First-principles data

rhombohedral Hf<sub>5</sub>Ga<sub>2</sub>C<sub>3</sub> (R-3m, #166) was studied in MACE-MPA-0 (machine-learned potential), where its elastic modulus C<sub>44</sub> equals 97.27 GPa, its VRH Poisson's ratio equals 0.227, its longitudinal sound velocity v<sub>l</sub> (polycrystalline) equals 4.859 km s⁻¹, its transverse acoustic velocity v<sub>T</sub> in polycrystalline form equals 2.886 km s⁻¹ and its elastic-constant Debye temperature T<sub>D</sub> equals 380.7 K. Within PET-OMat-S (machine-learned potential), tetragonal Cr<sub>2</sub>PtPdNi<sub>2</sub> (P4/mmm, #123) (remark: not the ground state) is found to have an elastic modulus C<sub>44</sub> of 130.3 GPa, a VRH Poisson's ratio of 0.281, a longitudinal sound velocity v<sub>l</sub> (polycrystalline) of 5.307 km s⁻¹, a transverse acoustic velocity v<sub>T</sub> in polycrystalline form of 2.928 km s⁻¹ and an elastic-constant Debye temperature T<sub>D</sub> of 417.2 K. Within PET-OMat-S (machine-learned potential), hexagonal SrAg<sub>2</sub>Sn<sub>3</sub> (P6/mmm, #191) (using the SrAg<sub>2</sub>Al<sub>3</sub> cell parameters) is found to have an elastic modulus C<sub>44</sub> of 31.09 GPa, a VRH Poisson's ratio of 0.375, a longitudinal sound velocity v<sub>l</sub> (polycrystalline) of 4.769 km s⁻¹, a transverse acoustic velocity v<sub>T</sub> in polycrystalline form of 2.132 km s⁻¹ and an elastic-constant Debye temperature T<sub>D</sub> of 261.1 K. tetragonal CrReO<sub>6</sub> (P4/mmm, #123) was studied in CHGNet 0.3.0 (machine-learned potential), where its elastic modulus C<sub>44</sub> equals 42.18 GPa, its VRH Poisson's ratio equals 0.278, its longitudinal sound velocity v<sub>l</sub> (polycrystalline) equals 7.044 km s⁻¹, its transverse acoustic velocity v<sub>T</sub> in polycrystalline form equals 3.908 km s⁻¹ and its elastic-constant Debye temperature T<sub>D</sub> equals 548.3 K. trigonal RbCrTe<sub>2</sub>O<sub>8</sub> (P-3, #147) was studied in CHGNet 0.3.0 (machine-learned potential), where its elastic modulus C<sub>44</sub> equals 10.21 GPa, its VRH Poisson's ratio equals 0.280, its longitudinal sound velocity v<sub>l</sub> (polycrystalline) equals 2.982 km s⁻¹, its transverse acoustic velocity v<sub>T</sub> in polycrystalline form equals 1.647 km s⁻¹ and its elastic-constant Debye temperature T<sub>D</sub> equals 208.1 K. Within SevenNet-l3i5 (machine-learned potential), tetragonal Mn<sub>2</sub>InGa (P4/mmm, #123) is found to have an elastic modulus C<sub>44</sub> of 29.34 GPa, a VRH Poisson's ratio of 0.300, a longitudinal sound velocity v<sub>l</sub> (polycrystalline) of 3.683 km s⁻¹, a transverse acoustic velocity v<sub>T</sub> in polycrystalline form of 1.968 km s⁻¹ and an elastic-constant Debye temperature T<sub>D</sub> of 262.8 K. Within PET-OMat-S (machine-learned potential), hexagonal V<sub>4</sub>ZnC<sub>2</sub>As (P-6m2, #187) is found to have an elastic modulus C<sub>44</sub> of 116.6 GPa, a VRH Poisson's ratio of 0.241, a longitudinal sound velocity v<sub>l</sub> (polycrystalline) of 6.756 km s⁻¹, a transverse acoustic velocity v<sub>T</sub> in polycrystalline form of 3.948 km s⁻¹ and an elastic-constant Debye temperature T<sub>D</sub> of 568.4 K. Within r2SCAN, Cu3Au-type Ni<sub>3</sub>Sn is found to have an elastic modulus C<sub>44</sub> of 108.9 GPa, a VRH Poisson's ratio of 0.298, a longitudinal sound velocity v<sub>l</sub> (polycrystalline) of 5.564 km s⁻¹, a transverse acoustic velocity v<sub>T</sub> in polycrystalline form of 2.987 km s⁻¹ and an elastic-constant Debye temperature T<sub>D</sub> of 427.0 K. tetragonal TaNbZn<sub>6</sub> (P4/mmm, #123) was studied in SevenNet-l3i5 (machine-learned potential), where its elastic modulus C<sub>44</sub> equals 58.93 GPa, its VRH Poisson's ratio equals 0.356, its longitudinal sound velocity v<sub>l</sub> (polycrystalline) equals 4.592 km s⁻¹, its transverse acoustic velocity v<sub>T</sub> in polycrystalline form equals 2.170 km s⁻¹ and its elastic-constant Debye temperature T<sub>D</sub> equals 292.8 K. Within SevenNet-l3i5 (machine-learned potential), ZrPt5Ag2 (I4/mmm) (on the lattice of ZrPt5Cu2) is found to have an elastic modulus C<sub>44</sub> of 125.2 GPa, a VRH Poisson's ratio of 0.366, a longitudinal sound velocity v<sub>l</sub> (polycrystalline) of 4.787 km s⁻¹, a transverse acoustic velocity v<sub>T</sub> in polycrystalline form of 2.202 km s⁻¹ and an elastic-constant Debye temperature T<sub>D</sub> of 298.7 K. Within SevenNet-0 (machine-learned potential), hexagonal LiSr<sub>2</sub>AgP<sub>2</sub> (P-6m2, #187) (using the LiBa<sub>2</sub>AgP<sub>2</sub> cell parameters) is found to have an elastic modulus C<sub>44</sub> of 10.41 GPa, a VRH Poisson's ratio of 0.289, a longitudinal sound velocity v<sub>l</sub> (polycrystalline) of 3.429 km s⁻¹, a transverse acoustic velocity v<sub>T</sub> in polycrystalline form of 1.867 km s⁻¹ and an elastic-constant Debye temperature T<sub>D</sub> of 208.6 K. Within rVV10, ZrPt2S3Se3 (P3m1) is found to have an elastic modulus C<sub>44</sub> of 20.78 GPa and a VRH Poisson's ratio of 0.231. Within PBEsol, CuTlTe2 (P-4m2) is found to have an elastic modulus C<sub>44</sub> of 23.18 GPa, a VRH Poisson's ratio of 0.341, a longitudinal sound velocity v<sub>l</sub> (polycrystalline) of 3.087 km s⁻¹, a transverse acoustic velocity v<sub>T</sub> in polycrystalline form of 1.516 km s⁻¹ and an elastic-constant Debye temperature T<sub>D</sub> of 161.8 K. cubic MgIrNiGa (F-43m, #216) was studied in r2SCAN, where its elastic modulus C<sub>44</sub> equals 99.92 GPa and its VRH Poisson's ratio equals 0.366. tetragonal CaSr<sub>3</sub>Pd (I4mm, #107) was studied in PET-MAD-S 1.6 (machine-learned potential), where its elastic modulus C<sub>44</sub> equals 8.80 GPa, its VRH Poisson's ratio equals 0.251, its longitudinal sound velocity v<sub>l</sub> (polycrystalline) equals 3.045 km s⁻¹, its transverse acoustic velocity v<sub>T</sub> in polycrystalline form equals 1.756 km s⁻¹ and its elastic-constant Debye temperature T<sub>D</sub> equals 164.8 K. Within GFN1-xTB (tight binding), tetragonal In<sub>2</sub>GaN<sub>3</sub> (P-4m2, #115) is found to have an elastic modulus C<sub>44</sub> of 43.82 GPa, a VRH Poisson's ratio of 0.312, a Vickers hardness (empirical model) of 5.413 GPa, a longitudinal sound velocity v<sub>l</sub> (polycrystalline) of 4.661 km s⁻¹, a transverse acoustic velocity v<sub>T</sub> in polycrystalline form of 2.435 km s⁻¹ and an elastic-constant Debye temperature T<sub>D</sub> of 324.4 K. ZrPtSi (P-62m) was studied in r2SCAN, where its elastic modulus C<sub>44</sub> equals 99.38 GPa, its VRH Poisson's ratio equals 0.304, its longitudinal sound velocity v<sub>l</sub> (polycrystalline) equals 5.394 km s⁻¹, its transverse acoustic velocity v<sub>T</sub> in polycrystalline form equals 2.865 km s⁻¹ and its elastic-constant Debye temperature T<sub>D</sub> equals 374.9 K. K2TiWN4 (I-4) was studied in MACE-MPA-0 (machine-learned potential), where its elastic modulus C<sub>44</sub> equals 18.31 GPa, its VRH Poisson's ratio equals 0.318, its longitudinal sound velocity v<sub>l</sub> (polycrystalline) equals 4.117 km s⁻¹, its transverse acoustic velocity v<sub>T</sub> in polycrystalline form equals 2.127 km s⁻¹ and its elastic-constant Debye temperature T<sub>D</sub> equals 270.5 K. Au5Pd2Zn (I4/mmm) was studied in MACE-MPA-0 (machine-learned potential), where its elastic modulus C<sub>44</sub> equals 44.93 GPa, its VRH Poisson's ratio equals 0.396, its longitudinal sound velocity v<sub>l</sub> (polycrystalline) equals 3.342 km s⁻¹, its transverse acoustic velocity v<sub>T</sub> in polycrystalline form equals 1.388 km s⁻¹ and its elastic-constant Debye temperature T<sub>D</sub> equals 182.2 K. tetragonal Zr<sub>4</sub>Ti<sub>4</sub>CdAg<sub>3</sub> (I4mm, #107) was studied in SevenNet-l3i5 (machine-learned potential), where its elastic modulus C<sub>44</sub> equals 39.80 GPa, its VRH Poisson's ratio equals 0.375, its longitudinal sound velocity v<sub>l</sub> (polycrystalline) equals 4.508 km s⁻¹, its transverse acoustic velocity v<sub>T</sub> in polycrystalline form equals 2.018 km s⁻¹ and its elastic-constant Debye temperature T<sub>D</sub> equals 251.2 K. Within PET-OMAD-S+D3(BJ) (machine-learned potential), Sb4TeSe3I4 (P3m1) is found to have an elastic modulus C<sub>44</sub> of 16.16 GPa and a VRH Poisson's ratio of 0.290. Within MACE-MPA-0 (machine-learned potential), rhombohedral Ag<sub>4</sub>Pt (R-3m, #166) is found to have an elastic modulus C<sub>44</sub> of 24.55 GPa, a VRH Poisson's ratio of 0.354, a longitudinal sound velocity v<sub>l</sub> (polycrystalline) of 3.597 km s⁻¹, a transverse acoustic velocity v<sub>T</sub> in polycrystalline form of 1.711 km s⁻¹ and an elastic-constant Debye temperature T<sub>D</sub> of 221.9 K. tetragonal AlPd<sub>2</sub>Cu (P4/mmm, #123) was studied in PET-MAD-S 1.6 (machine-learned potential), where its elastic modulus C<sub>44</sub> equals 88.26 GPa, its VRH Poisson's ratio equals 0.316, its longitudinal sound velocity v<sub>l</sub> (polycrystalline) equals 4.960 km s⁻¹, its transverse acoustic velocity v<sub>T</sub> in polycrystalline form equals 2.574 km s⁻¹ and its elastic-constant Debye temperature T<sub>D</sub> equals 358.7 K. Within PET-OMat-S (machine-learned potential), tetragonal BeMgO<sub>2</sub> (I-42d, #122) is found to have an elastic modulus C<sub>44</sub> of 121.1 GPa, a VRH Poisson's ratio of 0.295, a longitudinal sound velocity v<sub>l</sub> (polycrystalline) of 9.197 km s⁻¹, a transverse acoustic velocity v<sub>T</sub> in polycrystalline form of 4.963 km s⁻¹ and an elastic-constant Debye temperature T<sub>D</sub> of 784.1 K.